With DFT (r2SCAN), we obtain for Cu2GaAlSe4 [I-4] a formation energy of -0.66 eV/atom.